- potassium sulphate (K2SO4) (Pnma, no. 62): r²SCAN+D3 bulk modulus K 38 GPa
- gamma-copper iodide (F-43m, no. 216): HSE electronic contribution to the dielectric constant 4.93; vs expt.: electronic permittivity 5.5 (zincblende)